Computed values

L12 YPd3(111) surface, slab thickness = 7.0 Å
functional: MS1
work function: 4.03 eV